With DD-PBE0 on HSE06 geometries, we obtain for the V(N)-Sc(Al) associate in w-aluminum nitride (charge -1, spin 1, about Cs symmetry, nucleus: Al with 4 N at 1.89 to 1.90 Å, 4.84 Å from the atom with the most spin) a quadrupole coupling eQVzz/h of ²⁷Al of 1.75 MHz and a net spin on the atom (in its Voronoi cell) of 0.009 electrons.

Calculations on an adsorbed In monomer at a type-B step (triangular microfacet) on Ir(111) with RPBE (remark: the same calculation in r2SCAN+rVV10 missed its lab check on metal adatoms) yield an adsorption energy at the step's foot, from the free atom (negative if bound) of -3.435 eV.

With LAK on r2SCAN geometries, we obtain for an H atom (of a hydroxyl; nearest O at 0.964 and 2.39 Å; its O has In at 2.16 Å (which has 6 O), In at 2.22 Å (5 O), Zn at 2.28 Å (5 O)) at interstitial H (charge +1; as a hydroxyl; nearest metals In at 2.7 Å, In at 2.8 Å, Zn at 2.8 Å, Zn at 2.8 Å and Ga at 3.1 Å) in amorphous In-Ga-Zn-O (In:Ga:Zn = 2:1:3) (remark: such values missed their lab check, which had only other elements; a learned potential made the glass; includes a lasting rearrangement of the glass) a quadrupole coupling C_Q of ²H of 0.309 MHz and a field-gradient asymmetry η of 0.03.

With B3LYP-D4/C-PCM, we obtain for the fourth transition state in the aqueous cleavage of the Hf-O bond of Hf(OH)2F-OHf(OH)3 (a cluster model of HfO2) by H2O2 (keeping its O-O bond) (3 further explicit waters, etchant at 1 mol/L, a path on which the metal first binds the new group; at this point: Hf-O breaks) a Hf-O distance (bond to the leaving group) of 3.160 Å and a magnitude of the imaginary frequency of 106 cm-1.

Calculations on a surface Hf atom (bonded to 6 O, and to C of the adsorbate; 1.1 Å below the adsorbate-free surface's top heavy atom) beside intact adsorbed CO on hydroxylated monoclinic HfO2(001) surface (7.6 bridging OH/nm²) (areal coverage of 0.95 per square nanometer) with PBEsol ΔSCF on r2SCAN+rVV10 geometries (remark: its lab check passed, but had no case like this; less sure for a transition metal in a compound) yield a core-level Hf 4f7/2 binding-energy shift (relative to the substrate's own line) of 0.04 eV.

Calculations on N on Si's site with added H near the interface of nitrided SiO2 on 4H-SiC(11-20) (Δz = 2.3 Å into 4H-SiC from interface 1) with HISS (remark: one site in one model; includes a wider rearrangement of the stack; the passivant doesn't stay bonded at the defect; not checked against measurements) yield a binding energy (positive if bound) relative to a free H atom (charge 0 before and after) of 3.32 eV, a binding energy (positive if bound) relative to a free H atom (Fermi level at mid-gap of 4H-SiC) of 3.17 eV and a binding energy (positive if bound) relative to a free H atom (Fermi level at the CBM of 4H-SiC) of 3.32 eV.

With harmonic transition-state theory on r2SCAN+rVV10//rev-vdW-DF2, we obtain for the reaction AlH3(N(CH3)3)* → AlH2(N(CH3)3)* + H* on Al/Rh-terminated RhAl(110) precovered with 5.9 Cl per nm² (periodic surface cell of 1.01 square nanometres) (remark: the same calculation in rev-vdW-DF2 missed its lab check on clean surfaces' barriers; the layer rearranges into a higher form than its reference, and a lower one may exist; may be too fast, as any rise to the separated fragments isn't counted) a log10 of the forward rate constant in s⁻¹ (200 °C) of 11.3, a log10 of the forward rate constant in s⁻¹ (300 °C) of 11.6, a log10 of the forward rate constant in s⁻¹ (400 °C) of 11.9 and a log10 of the reaction probability per collision from the gas (300 °C, if the layer doesn't block it) of 0.0.

With r2SCAN+rVV10, we obtain for the band of the bend of OH bonded to Si (the higher in wavenumber of 2 such; one mode per cell) at the reacting site before the step Hf-O-H* + ZnEt2 → Hf-O-ZnEt* + C2H6 (earlier: HfCl4 binds at O-H and loses Cl as HCl, then H2O replaces the grafted group's Cl with OH, releasing HCl (three times)) on hydroxylated α-cristobalite SiO2(101) (single silanols, 4.9 OH/nm²) (slab model with a cell area of 1.6 nm²) (remark: not checked against measurements) an infrared intensity (per cell, field normal to the surface) of 35 km/mol.

With r2SCAN+rVV10, we obtain for the reaction SiCl3* → SiCl2* + Cl* (further dissociation; following Si2Cl6 → SiCl3* + SiCl3*; the grafted Si is bonded to one O of the surface; SiCl3 = trichlorosilyl) on bare anatase TiO2(101) (1.16 nm² cell) (remark: other bonds change too) a Cl-Ti distance at the transition state (a bond that the reaction forms) of 2.80 Å, a Si-O distance at the transition state (a bond that the reaction forms) of 2.36 Å, a Si-Cl distance at the transition state (a bond that the reaction breaks) of 2.14 Å and a lower bound on the transition state's imaginary frequency of 208 cm-1.

With r2SCAN+rVV10, we obtain for a surface Al atom (bonded to 5 O, and to O of the adsorbate; 3.4 Å below the adsorbate-free surface's top heavy atom) beside reacted OH (turned into H2O (with H from the slab, on Al)) on amorphous Al2O3 with 7.2 OH per nm² (coverage 0.90 per nm²) (remark: one small patch, and a learned potential made the glass; the surface is metastable, as it has a lower form; other products may be lower) a shortest bond length Al-O of 1.78 Å, a longest bond length Al-O of 1.96 Å and a bond length Al-O (to the adsorbate) of 2.12 Å.

Calculations on missing O atom near the interface of amorphous Y2O3 with amorphous SiO2 (site in the amorphous SiO2 film, 3.0 Å off interface 1, CN = 2 (Si)) with HSE06 (remark: one site in one model; this method missed its lab check) yield an isotropic Si-29 hyperfine coupling of the atom with the most spin (charge state +1) of -228.7 MHz.

Calculations on a surface Mg atom (bonded to 5 O, and to N of the adsorbate; 0.1 Å above the adsorbate-free surface's top heavy atom; Mg-O 2.07 to 2.22 Å, Mg-adsorbate N 2.18 Å; one of 2 alike) beside intact adsorbed W(NtBu)2(NMe2)2 on bare MgO(100) (coverage 0.57 per nm²) with PBEsol ΔSCF on r2SCAN+rVV10 geometries (remark: its lab check passed, but had no case like this) yield a core-level Mg 2p3/2 binding-energy shift (relative to the substrate's own line) of 0.14 eV.